Computed values

| compound | symmetry | theory | distance to the next valence band of its spin [eV] |
|---|---|---|---|
| triclinic K<sub>2</sub>PbCrCl<sub>6</sub> | P-1 | r2SCAN+U+rVV10 | 1.06 |
| Cu4NiSi2S7 | P1 | r²SCAN | 0.10 |
| trigonal RbFeOsO<sub>6</sub> | P312 | r2SCAN+U | 0.00 |
| tetragonal Ba<sub>3</sub>EuBr<sub>8</sub> | I4/mmm | r2SCAN+rVV10 | 0.03 |